Task: estimate the rev-vdW-DF2 result for hexagonal Pt2B (space group P6_3/mmc).
Answer: lowest optical phonon at the zone centre (negative if imaginary) 25.45 cm⁻¹

Q: What does CHGNet 0.3.0 (machine-learned potential) give for tetragonal Pd3Co (space group P4/mmm) (+1% biaxial strain in the (001) plane)?
A: The lowest optical phonon at the zone centre (negative if imaginary) is 68.16 cm⁻¹.

Q: What does DFT-r2SCAN give for monoclinic ordered La2Al2Se0.5S0.5 (space group C2/m)?
A: The lowest optical phonon at the zone centre (negative if imaginary) is 87.39 cm⁻¹.

Task: estimate the DFT-r2SCAN result for rhombohedral CoLuH6 (space group R-3m) (on the lattice of LaCoH6).
Answer: lowest optical phonon at the zone centre (negative if imaginary) -297.5 cm⁻¹, mean electronic relative permittivity 6.575, long-wavelength refractive index (mean over directions) 2.564 and birefringence (extraordinary less ordinary index) 0.133

Task: estimate the DFT-r2SCAN result for trigonal IrKTe2 (space group P-3m1).
Answer: lowest optical phonon at the zone centre (negative if imaginary) 93.07 cm⁻¹

Q: What does DFT-PBEsol give for orthorhombic VLi2I3F (space group Immm)?
A: The lowest optical phonon at the zone centre (negative if imaginary) is -168.6 cm⁻¹.

Q: What does DFT-PBEsol give for tetragonal Co2MnMg (space group P4/mmm) (-2.25% biaxial strain in the (001) plane, other dimensions held)?
A: The lowest optical phonon at the zone centre (negative if imaginary) is 206.4 cm⁻¹.

Q: What does optB88-vdW give for tetragonal Ga3PdIr2 (space group P4/mmm)?
A: The lowest optical phonon at the zone centre (negative if imaginary) is 42.53 cm⁻¹.

Task: estimate the DFT-PBEsol result for La2O3 (space group R-3).
Answer: lowest optical phonon at the zone centre (negative if imaginary) 97.27 cm⁻¹, mean lattice thermal conductivity at 300 K 5.210 W/(m K), lattice thermal conductivity across the c axis at 300 K 5.988 W/(m K), lattice thermal conductivity along the c axis at 300 K 3.654 W/(m K) and mean lattice thermal conductivity at 300 K with a single isotope of each element 5.210 W/(m K)

Q: What does DFT-PBEsol give for orthorhombic moly disilicide (MoSi2) (space group Cmcm)?
A: The lowest optical phonon at the zone centre (negative if imaginary) is 151.1 cm⁻¹.

Task: estimate the DFT-PBEsol result for orthorhombic MgSi2O5 (space group Cmcm).
Answer: lowest optical phonon at the zone centre (negative if imaginary) 156.6 cm⁻¹

Task: estimate the r2SCAN+D3(BJ) result for orthorhombic PtNO2F6 (space group Cmmm).
Answer: lowest optical phonon at the zone centre (negative if imaginary) -318.7 cm⁻¹

Q: What does DFT (LDA) give for TiN (space group P-6m2)?
A: The lowest optical phonon at the zone centre (negative if imaginary) is 508.7 cm⁻¹.

Q: What does PET-OMAD-S (machine-learned potential) give for tetragonal niobium digermanide (NbGe2) (space group I4/mmm) (on the lattice of WGe2)?
A: The lowest optical phonon at the zone centre (negative if imaginary) is 186.6 cm⁻¹.

Task: estimate the DFT-r2SCAN result for Ni2SiO4 (space group Fd-3m) (-0.8% biaxial strain in the (110) plane).
Answer: lowest optical phonon at the zone centre (negative if imaginary) 167.7 cm⁻¹

Task: estimate the DFT-PBEsol result for rhombohedral Li2RbSb (space group R-3m).
Answer: lowest optical phonon at the zone centre (negative if imaginary) 44.01 cm⁻¹, lattice thermal conductivity across the c axis at 300 K 1.792 W/(m K) and mean lattice thermal conductivity at 300 K with a single isotope of each element 1.399 W/(m K)

Q: What does DFT-r2SCAN give for tetragonal AlZn3Rh4 (space group I4/mmm)?
A: The lowest optical phonon at the zone centre (negative if imaginary) is 132.3 cm⁻¹.

Task: estimate the DFT-PBEsol result for tetragonal Ga3Ag (space group P4/mmm).
Answer: lowest optical phonon at the zone centre (negative if imaginary) 52.83 cm⁻¹

Task: estimate the rVV10 result for 2H-tungsten(IV) selenide (+6.75% shear strain between [1-100] and [11-20]).
Answer: lowest optical phonon at the zone centre (negative if imaginary) 19.67 cm⁻¹

Task: estimate the optPBE-vdW result for monoclinic PtSSe (space group C2/m) (+2.4% biaxial strain in the (100) plane, other dimensions held).
Answer: lowest optical phonon at the zone centre (negative if imaginary) 91.20 cm⁻¹

Task: estimate the PET-MAD-S 1.6 (machine-learned potential) result for LiPbSeI (space group R3m).
Answer: lowest optical phonon at the zone centre (negative if imaginary) 52.85 cm⁻¹

Q: What does DFT-PBEsol give for trigonal ordered MgS0.5Te0.5 (space group P3m1) (+2.25% biaxial strain in the (0001) plane, other dimensions held)?
A: The lowest optical phonon at the zone centre (negative if imaginary) is 64.39 cm⁻¹.

Q: What does DFT-r2SCAN give for AuReO4 (space group I-4) (remark: doubtful: it relaxed to a cell whose proportions differ from the given one's by over 8%)?
A: The lowest optical phonon at the zone centre (negative if imaginary) is -71.98 cm⁻¹.

Task: estimate the PET-OMAD-S+D3(BJ) (machine-learned potential) result for rhombohedral AlSc2Y2N5 (space group R3m).
Answer: lowest optical phonon at the zone centre (negative if imaginary) 108.0 cm⁻¹